r2SCAN+rVV10 run on a (100) superlattice of rutile TiO2 and ZrO2, 5 and 1 cation planes in turn, stress-free, space group P2 (remark: not checked against measurements; the rutile cell can't hold a distortion that may lower it) finished: O weight at the valence band maximum (VBM) = 0.98, proportion of the conduction band edge derived from titanium states = 0.94
ωB97M-V//ωB97X-D3(BJ) run on the gas-phase dissociation BHI⁻ → BH + I⁻ (remark: not checked against measurements) finished: dissociation energy at 0 K = 0.97 eV
r2SCAN ΔSCF on r2SCAN+rVV10 geometries run on Ru(0001), with a quarter layer of O in hcp hollows (2×2), C atom (bonded to 3 H and Pt; one of 2 alike) of intact adsorbed Pt(MeCp)Me3, coverage 0.99 per nm² (remark: not checked against measurements; partly dissociated, with a bond stretched by over 18%) finished: C 1s core-level shift with respect to C bound to 3 H and Pt in gaseous Pt(MeCp)Me3 after adding the adsorbate-free surface's work function = -0.12 eV, initial-state part of the C 1s shift (relative to C bonded to 3 H and Pt in gaseous Pt(MeCp)Me3, after adding the adsorbate-free surface's work function) = 1.68 eV, final-state (screening) part of the C 1s shift (relative to C bonded to 3 H and Pt in gaseous Pt(MeCp)Me3, after adding the adsorbate-free surface's work function) = -1.80 eV
r2SCAN+rVV10 run on Ge on Sn's site in free-standing monolayer 1T-SnS2 (remark: a further charge may be stable) finished: stable charge state at midgap Fermi level = 0.00 e
LAK on r2SCAN geometries run on ZnO (P63mc) with Nb on 2.08% of the Zn sites (8.8×10²⁰ cm⁻³), periodic array of neutral dopants, at the undoped r2SCAN lattice, site symmetry m, no spin-orbit coupling (remark: not checked against measurements) finished: calculated bandgap of the undoped material = 1.462 eV
transition-state theory on r2SCAN+rVV10 run on bare tungsten(110), reaction Mo(CO)6 → Mo(CO)5* + CO* at a full inhibitor layer of N,N-dimethylaniline (bound by PhNMe2 → C8H10N* + ½ H2; 2.0 per nm²), 1.48 nm² cell, gas at 10 Pa (remark: not checked against measurements; with estimated vibrations) finished: log10(net TOF / s⁻¹) at 150 °C, without competing reactions = -1.4, log10(net TOF / s⁻¹) at 250 °C, without competing reactions = -1.6, log10(net TOF / s⁻¹) at 350 °C, without competing reactions = -1.7
r2SCAN + a Boltzmann size-effect model run on CaPt5 (space group P6/mmm, #191), averaged over orientations, single crystal with fully diffuse surfaces (remark: not checked against measurements; its bulk resistivity comes from a calculation that missed its lab check) finished: 295 K resistivity of a square nanowire, 5 nm × 5 nm cross-section = 43.6 micro-ohm cm, 295 K resistivity of a square nanowire, 10 nm × 10 nm cross-section = 30.6 micro-ohm cm, 295 K resistivity of a square nanowire, 20 nm × 20 nm cross-section = 24.1 micro-ohm cm, 295 K resistivity of a square nanowire, 50 nm × 50 nm cross-section = 20.4 micro-ohm cm
ωB97M-V/SMD//B3LYP-D4 with 12 explicit outer waters plus a DLPNO-CCSD(T) correction found without them run on [Hf(OH)6]2- + C3H4O4 = [Hf(C3H2O4)(OH)4]2- + 2 H2O (aqueous), ligand, in any protonation state: malonate (remark: not checked against measurements, and ωB97M-V/SMD's mean absolute error on binding constants is 1.8 log units; a structure keeps a stray imaginary mode) finished: logarithm of the equilibrium constant (log_10 K) at 25 °C = 15.6
r2SCAN+rVV10 run on bare molybdenum(110), reaction AlEt3 → AlEt2* + Et* (AlEt3 = triethylaluminium), 1.12 nm² cell (remark: not checked against measurements) finished: reaction energy from the separated reactants to the adsorbed products = -3.09 eV
PW6B95-D3(BJ)//ωB97X-D3(BJ) run on WF6 + SiF2 → W(SiF3)F5 (insertion, gas phase) (remark: the same calculation in ωB97M-V missed its lab check on transition metals' reaction enthalpies) finished: ΔH_rxn at 298 K = -103.1 kJ mol⁻¹
PBEsol on HSE06 geometries run on corundum (alumina), Al monovacancy, charge +1, spin 1, about C1 symmetry, nucleus: O with 4 Al at 1.86 to 2.07 Å, 2.28 Å from the atom with the most spin (remark: the state is in doubt) finished: isotropic hyperfine parameter a for ¹⁷O = -12.6 MHz, ¹⁷O dipolar hyperfine coupling T (A∥ = a_iso + 2T) = -13.3 MHz, ¹⁷O quadrupolar coupling constant CQ = 3.36 MHz, atomic spin population (Voronoi partitioning) = 0.163 electrons
r2SCAN run on amorphous SiO2 with 1.4 free OH groups per nm², recoil ejection of OH from the surface, kick along the outward normal to the group OH as a whole, which has 1 O-Si bond to the surface and whose O lies 0.11 Å below the highest atom, 1.45 nm² cell at 0 K (remark: not checked against measurements; a learned potential made the glass) finished: energy required to fully detach neutral OH without re-optimisation of either fragment = 5.85 eV
RPBE on rescaled rev-vdW-DF2 geometries run on N_Ir in IrAl(110) (Al/Ir-terminated, site depth 4.4 Å), N relaxes off the site (remark: the same calculation in rev-vdW-DF2 missed its lab check on pure metals) finished: substitutional incorporation energy (N source: gaseous NH3 minus 3/2 H2, Ir sink: crystalline Ir) = 4.14 eV
PBE0-D3(BJ)/SMD//B3LYP-D4 run on Si–N bond cleavage by HF together with H3O⁺ in the silicon nitride cluster model Si(OH)3-NHSiF3 in aqueous solution, 3 further explicit waters, etchant at 1 mol/L, its parts already together, associative path (remark: this method missed its lab check; in ωB97M-V/SMD it lies below a neighboring minimum, so is no barrier from that side) finished: G_rel of the 2nd TS (H transfer, 25 °C, reference: reactants at infinite separation) = 31.5 kJ mol⁻¹
PBE0-D3(BJ)//ωB97X-D3(BJ) run on gas-phase dissociative ionization e⁻ + PH2(NHMe) → PH2 + NHMe⁺ (rearranged) + 2 e⁻ (remark: not checked against measurements) finished: thermodynamic energy threshold E_thr at 0 K = 9.03 eV
r2SCAN run on A-lanthanum oxide, O monovacancy, in its lowest form at each charge (remark: not checked against measurements) finished: donor level (+/0) above Ev = 3.49 eV, d(ET − EV)/dp, +1/0 level = 14 meV/GPa, d(EC − ET)/dp, +1/0 level = -12 meV/GPa
rev-vdW-DF2//r2SCAN+rVV10 run on rearranged F-containing amorphous HfO2 after adsorption of 3.3 HF/nm², reaction HF(g) → HF(surface, split or whole), 1.20 nm² cell (remark: not checked against measurements; a rebuilt layer, which a real surface needn't reach; one patch of a glass that a learned potential made) finished: mean energy change of the reaction on going from zero to this coverage = -1.24 eV, mean reaction energy between 1.7 nm⁻² and this coverage = -1.27 eV
ωB97X-D3(BJ) run on gaseous CS2⁺, doublet, cation of: carbon disulfide finished: C partial atomic charge (Hirshfeld) = 0.07 e, Hirshfeld charge on each S atom = 0.47 e, unpaired spin population on carbon from Hirshfeld analysis = -0.11, unpaired spin population on each sulfur from Hirshfeld analysis = 0.55
transition-state theory on rev-vdW-DF2//r2SCAN+rVV10 run on otherwise H-covered Si(001)-2×1, reaction SiHCl3(g) → SiHCl2* + Cl* (dissociative adsorption; SiHCl2 goes to the Ge atom and Cl to the Si atom) at neighbouring atoms of two dimers in one row (bare Si and bare Ge), 2.36 nm² cell (remark: r2SCAN+rVV10 missed its lab check on barriers) finished: base-10 logarithm of the per-site rate (s⁻¹, per free site) of barrier crossing from the gas at 1 Torr and 400 °C = 3.2, base-10 logarithm of the per-site rate (s⁻¹, per free site) of barrier crossing from the gas at 1 Torr and 600 °C = 2.9, base-10 logarithm of the per-site rate (s⁻¹, per free site) of barrier crossing from the gas at 1 Torr and 800 °C = 2.7, base-10 logarithm of the per-site rate (s⁻¹, per free site) of barrier crossing from the gas at 1 Torr and 1000 °C = 2.6, lg(k/s⁻¹), adsorbed state → TS, at 400 °C = 11.3, lg(k/s⁻¹), adsorbed state → TS, at 600 °C = 11.5
PBE0-D3(BJ)//ωB97X-D3(BJ) run on the gas-phase dissociative ionization e⁻ + MoOF2 → MoF2 + O⁺ + 2 e⁻ (remark: not checked against measurements) finished: thermodynamic energy threshold E_thr at 0 K = 20.38 eV
optB88-vdW//rev-vdW-DF2 run on *CHCHCHCHCHC + *O → *CCHCHCHCHC + *OH on Rh(111) (remark: not checked against measurements) finished: reaction energy E_rxn, non-interacting separate adsorbates = 0.09 eV
r2SCAN + spin-orbit coupling run on La2Ru3Ge5 (space group Ibam), r2SCAN structure, axes c < a < b finished: Sharvin conductance per unit area through the (001) plane = 0.114 ×10¹⁵ S/m², Sharvin conductance per unit area through the (100) plane = 0.0858 ×10¹⁵ S/m², Sharvin conductance per unit area through the (010) plane = 0.0639 ×10¹⁵ S/m², Sharvin conductance per unit area through the (110) plane = 0.0811 ×10¹⁵ S/m², Sharvin conductance per unit area through the (101) plane = 0.112 ×10¹⁵ S/m², Sharvin conductance per unit area through the (011) plane = 0.106 ×10¹⁵ S/m²
PBE0-D3(BJ)//ωB97X-D3(BJ) run on gas-phase dissociative electron attachment e⁻ + PhNO2 → Ph⁻ + NO2, parent molecule: nitrobenzene (remark: not checked against measurements) finished: thermodynamic energy threshold E_thr at 0 K = 2.12 eV
r2SCAN+rVV10 run on short-circuited Cr(001)/PbTiO3(001)/Cr(001) capacitor with a tetragonal P4mm film, 17 cation planes thick, ending in PbO, bcc Cr strained to fit the film, abrupt single-domain model, planes counted from the interface that the polarization points away from (remark: not checked against measurements) finished: average cation charge from Bader analysis in cation layer 13 = 1.42 e, average cation charge from Bader analysis in cation layer 14 = 2.28 e, average cation charge from Bader analysis in cation layer 15 = 1.42 e, average cation charge from Bader analysis in cation layer 16 = 2.23 e, average cation charge from Bader analysis in cation layer 17 = 0.70 e
HISS run on oxygen vacancy near the Al2O3/Si(001) interface, 6.7 Å into the amorphous Al2O3 from interface 1, the upper (001) face of Si against Al2O3, at a site bonded to 3 Al (remark: one site in one model; a metastable level in HSE06; includes a wider rearrangement of the stack; not converged with the cell's size; the same calculation in HSE06 missed its lab check) finished: +1/0 trap level above the silicon valence band edge = 0.72 eV
PBE0-D3(BJ)/SMD//B3LYP-D4 run on the aqueous cleavage of the Al-O bond of Al(OH)2(H2O)-OSi(OH)3 (a cluster model of a silicate of Al) by water, 3 further explicit waters, in pure water, hydrolysis (remark: this method missed its lab check; the metal has fewer neighbors than in many solids, so may react far more easily than its film; the metal may hold too few waters; ωB97M-V's barriers on metals are below measured ones; forms with a further bridge, which can be much lower, were left out) finished: ΔG‡(25 °C, largest rise from reactants or any earlier minimum) = 44.1 kJ mol⁻¹, log10 of the Eyring rate constant per bond (s⁻¹) in pure water at 25 °C = 5.1
transition-state theory on optB88-vdW//r2SCAN+rVV10 run on Si(100)-(2×1):H with one H per dimer atom, reaction Si-H* + MoO2Br2 → Si-Br* + MoHO2Br, 1.18 nm² cell, gas at 10 Pa (remark: r2SCAN+rVV10 missed its lab check on sticking probabilities; with estimated vibrations) finished: log10(net TOF / s⁻¹) at 150 °C, without competing reactions = -7.1, log10(net TOF / s⁻¹) at 250 °C, without competing reactions = -6.0, log10(net TOF / s⁻¹) at 350 °C, without competing reactions = -5.2, log10(net TOF / s⁻¹) at 450 °C, without competing reactions = -4.6
HSE06 (relaxed in HSE06) run on one N atom replacing one O atom in amorphous In-Ga-Zn oxide (In:Ga:Zn atomic ratio 1:2:1), at an O site originally bonded to Ga at 1.88 Å, Zn at 2.03 Å, Zn at 2.12 Å, In at 2.32 Å, Fermi level at the conduction band minimum, against ½N2 and ½O2 (remark: a learned potential made the glass; not checked against measurements, and a related check on crystals missed; one site in one model) finished: ΔEf (charge +1) = 6.00 eV, ΔEf (charge 0) = 4.81 eV, ΔEf (charge -1) = 3.14 eV
r2SCAN run on InGaZnO4 with an amorphous structure, Ga atom (bonded to 4 O; 3.69 Å from the defect) at an O vacancy (charge +2; the missing O was bonded to 1 In, 1 Ga and 1 Zn; nearest metals Zn at 2.0 Å, Ga at 2.3 Å, In at 2.5 Å, Ga at 3.1 Å and Ga at 3.3 Å) (remark: not checked against measurements; a learned potential made the glass; without the cell's charged background, about 0.2 eV higher per unit of positive charge; with the core hole its sign may differ) finished: ΔEB(Ga 1s, initial state) with respect to the pristine-film Ga average = 0.42 eV, defect-induced initial-state shift in the Ga 1s binding energy of the same atom = 0.09 eV
PBEsol run on Ir (space group Fm-3m), Ru on Ir's site at the 1/2⟨110⟩ edge dislocation, Burgers vector 1/2⟨110⟩, line along ⟨112⟩, glide plane (111), one defect per 9.4 Å of line finished: dNN(Ru) at the dislocation core = 2.59 Å, Löwdin charge on Ru at the dislocation core = 0.11 e, core-centre distance of the minimum-energy site = 4.9 Å, excess Voronoi cell volume at its preferred segregation site in the solute-free core = -3.4 %
r2SCAN-D4//ωB97X-D3(BJ) run on the gas-phase dissociative ionization e⁻ + OsF2 → OsF + F⁺ + 2 e⁻ (remark: not checked against measurements; includes a large, rough spin-orbit shift) finished: thermodynamic energy threshold E_thr at 0 K = 22.78 eV
r2SCAN-D4//ωB97X-D3(BJ) run on gaseous AsN, name: arsenic mononitride finished: adiabatic ionisation potential (AIP) = 11.28 eV